Computed values

r²SCAN predicts that a Zn atom (bonded to 4 O; 3.84 Å from the defect) at interstitial H (charge +1; as a hydroxyl; nearest metals Ga at 2.4 Å, Zn at 2.6 Å, Ga at 2.6 Å, Ga at 3.1 Å and Zn at 3.1 Å) in amorphous-phase InGaZnO4 (remark: such values missed their lab check; a learned potential made the glass) has a nuclear quadrupole coupling constant C_Q of ⁶⁷Zn of 15.8 MHz and a quadrupolar asymmetry parameter η_Q of 0.80.

HSE06 on r²SCAN geometries predicts that a Zn atom (bonded to 5 O; 3.49 Å from the defect) at interstitial H (charge -1; as H on metal; nearest metals In at 1.9 Å, In at 1.9 Å, Zn at 3.5 Å, Zn at 3.5 Å and In at 3.6 Å) in amorphous indium gallium zinc oxide with an atomic ratio of In:Ga:Zn = 4:2:3 (remark: such values missed their lab check; a learned potential made the glass; usually not the lowest form at this charge; includes a lasting rearrangement of the glass) has a nuclear quadrupole coupling constant C_Q of ⁶⁷Zn of 16.5 MHz.

LAK on r²SCAN geometries gives a Zn atom (bonded to 4 O and 1 H; to 4 O without the defect; 2.06 Å from the defect) at interstitial H (charge -1; as H on metal; nearest metals Ga at 1.6 Å, Zn at 2.0 Å, Zn at 2.1 Å, Zn at 3.2 Å and Zn at 3.3 Å) in amorphous indium gallium zinc oxide with an atomic ratio of In:Ga:Zn = 1:3:6 (remark: such values missed their lab check; a learned potential made the glass; usually not the lowest form at this charge) a nuclear quadrupole coupling constant C_Q of ⁶⁷Zn of -11.7 MHz.

HSE06 on r²SCAN geometries predicts that a Zn atom (bonded to 4 O; 3.47 Å from the defect) at interstitial H (charge -1; as H on metal; nearest metals Zn at 1.6 Å, Zn at 1.9 Å, In at 2.7 Å, Zn at 2.9 Å and Zn at 2.9 Å) in In-Zn-O in the amorphous phase (In:Zn at. ratio 1:3) (remark: such values missed their lab check; a learned potential made the glass; usually not the lowest form at this charge; includes a lasting rearrangement of the glass) has a nuclear quadrupole coupling constant C_Q of ⁶⁷Zn of 23.0 MHz.

LAK on r²SCAN geometries predicts that a Zn atom (with a share of the trapped electrons; neighbours O at 1.94, 2.00 and 2.04 Å; nearest metal Zn at 2.46 Å; 4.22 Å from the defect) at interstitial H (charge -1; as a hydroxyl; nearest metals Ga at 2.4 Å, Zn at 2.4 Å, Zn at 2.6 Å, Zn at 2.7 Å and Zn at 2.9 Å) in amorphous indium gallium zinc oxide with an atomic ratio of In:Ga:Zn = 2:1:2 (remark: such values missed their lab check; a learned potential made the glass; metals trap two of the electrons, and in HSE06 such forms are almost never as stable as charge +1; includes a lasting rearrangement of the glass) has a nuclear quadrupole coupling constant C_Q of ⁶⁷Zn of -15.3 MHz and a quadrupolar asymmetry parameter η_Q of 0.72.

r²SCAN gives a Zn atom (bonded to 4 O; 3.73 Å from the defect) at interstitial H (charge +1; as a hydroxyl; nearest metals Zn at 2.4 Å, In at 2.6 Å, In at 2.6 Å, Ga at 2.9 Å and Ga at 3.0 Å) in amorphous indium gallium zinc oxide with an atomic ratio of In:Ga:Zn = 1:2:1 (remark: such values missed their lab check; a learned potential made the glass) a nuclear quadrupole coupling constant C_Q of ⁶⁷Zn of -16.7 MHz and a quadrupolar asymmetry parameter η_Q of 0.35.

LAK on r²SCAN geometries predicts that a Zn atom (bonded to 4 O; 3.52 Å from the defect) at an O vacancy holding two H (charge +2; as one H on metal and a hydroxyl; the missing O was bonded to 1 In, 1 Ga and 2 Zn; nearest metals Zn at 1.7 Å, Ga at 2.0 Å, Zn at 2.1 Å, In at 3.0 Å and Ga at 3.4 Å) in amorphous In-Ga-Zn oxide (In:Ga:Zn = 3:1:2) (remark: such values missed their lab check; a learned potential made the glass; includes a lasting rearrangement of the glass) has a nuclear quadrupole coupling constant C_Q of ⁶⁷Zn of 20.7 MHz.

LAK on r²SCAN geometries gives a Zn atom (bonded to 4 O; 3.19 Å from the defect) at an O vacancy holding one H (charge -1; as H on metal; the missing O was bonded to 1 In, 1 Ga and 1 Zn; nearest metals Zn at 1.8 Å, In at 2.3 Å, Ga at 2.8 Å, Zn at 3.2 Å and Ga at 3.5 Å) in amorphous indium gallium zinc oxide with an atomic ratio of In:Ga:Zn = 1:3:2 (remark: such values missed their lab check; a learned potential made the glass; metals trap two of the electrons, and in HSE06 such forms are almost never as stable as charge +1; includes a lasting rearrangement of the glass) a nuclear quadrupole coupling constant C_Q of ⁶⁷Zn of 17.4 MHz.

r²SCAN with semicore states gives a Zn atom (bonded to 4 O at 1.91 to 2.10 Å) in amorphous In-Ga-Zn oxide (In:Ga:Zn = 5:1:6) (defect-free, quenched sample 4) (remark: such values missed their lab check; a learned potential made the glass) a nuclear quadrupole coupling constant C_Q of ⁶⁷Zn of -22.5 MHz.

r²SCAN predicts that a Zn atom (bonded to 4 O; 3.43 Å from the defect) at an O vacancy holding one H (charge +1; as H on metal; the missing O was bonded to 1 Ga and 2 Zn; nearest metals Ga at 1.7 Å, Zn at 1.9 Å, Zn at 2.9 Å, Ga at 3.4 Å and Zn at 3.4 Å) in amorphous In-Ga-Zn oxide (In:Ga:Zn = 1:1:4) (remark: such values missed their lab check; a learned potential made the glass; the sign means little, as η is near 1) has a nuclear quadrupole coupling constant C_Q of ⁶⁷Zn of 23.0 MHz and a quadrupolar asymmetry parameter η_Q of 0.93.

r²SCAN gives a Zn atom (bonded to 5 O; 3.93 Å from the defect) at an O vacancy (charge 0; the missing O was bonded to 3 Ga; nearest metals Ga at 1.6 Å, Ga at 1.7 Å, Ga at 2.4 Å, Ga at 2.8 Å and Ga at 3.2 Å) in amorphous In-Ga-Zn oxide (In:Ga:Zn = 1:4:1) (remark: such values missed their lab check; a learned potential made the glass) a nuclear quadrupole coupling constant C_Q of ⁶⁷Zn of -7.0 MHz and a quadrupolar asymmetry parameter η_Q of 0.40.